Computed values

Formula; Symmetry; Functional; Lowest zone-center optical phonon frequency (negative if imaginary) [1/cm]
Re2CrMn3; R-3m; DFT-r2SCAN; 95.25
Cr5Fe; Cmmm; DFT-PBEsol; 129.3
Sc2FeAl4Sn2; I4/mmm; HSEsol; 67.86
Hf3ScBi2As2; P3m1; DFT-PBEsol; 62.77